Computed values

- CoRu₃TaTi₃ [P4mm]: LDA near-Fermi-level density of states (DOS, window half-width ≈ 0.2 eV) 0.708 states/eV per atom, maximum local spin moment 0.000 μ_B
- Ga₂Cr₅C₃ [R3̄m], at 8 GPa: r²SCAN near-Fermi-level density of states (DOS, window half-width ≈ 0.2 eV) 0.877 states/eV per atom
- NiPtTi₂Si₂ [R3m]: PBEsol volume 15 Å^3/atom
- Co₄IrZr [F4̄3m], +1.5% uniaxial strain along [001], other dimensions held: PBEsol+DMFT highest long-lived on-site d-electron moment in the paramagnetic (PM) phase 0.680 μ_B, largest instantaneous d-electron local moment 1.568 μ_B, m*/m_band 1.935